Simulation summary

crystal  system  theory  remark  Cl-Zr separation at the saddle point (bond formed in the reaction) [angstrom]  Si-F separation at the saddle point (bond formed in the reaction) [angstrom]  interatomic Si-Cl distance in the activated complex (bond cleaved by the reaction) [angstrom]  interatomic F-Zr distance in the activated complex (bond cleaved by the reaction) [angstrom]  lower bound for the TS imaginary mode (magnitude) [cm-1]
ZrO2(-111) (monoclinic, fluorinated surface, 18.0 F/nm²)  ligand transfer F* + SiCl3(CH3) → Cl* + SiFCl2(CH3), which hands Cl to a top Zr atom (originally bonded to 5 F and 3 O), surface area of 1.33 nm² per cell  r2SCAN+rVV10  the starting site has a lower form; the surface is metastable, as it has a lower form  2.72  1.92  2.26  2.03  47